Computed values

moissanite-6H (silicon carbide), starting from P63mc structure 1
functional: GW (G0W0@PBE)
calculated band gap: 2.87 eV
experimental value: band gap = 3.03 eV (6H, 0 K, indirect)